Computed values

Compound	System	Method	Remark	EB(Co 2p3/2) (EF = 0, calibrated to one experimental line) [eV]
bare Co(0001)	surface Co atom (bonded to 9 Co, and to Mo of the adsorbate; level with the adsorbate-free surface's top heavy atom; one of 2 alike) beside the adsorbed product of the step MoCl3* → MoCl2* + Cl* (earlier: MoCl5 dissociates at its bond to Cl, then the fragment gives Cl to the face), coverage 1.19 per nm²	PBEsol ΔSCF on r²SCAN+rVV10 geometries	its lab check passed, but had no case like this; its calibration, in a metal, may not carry over; the product may have lower forms; about the mean of a spin-split line	778.67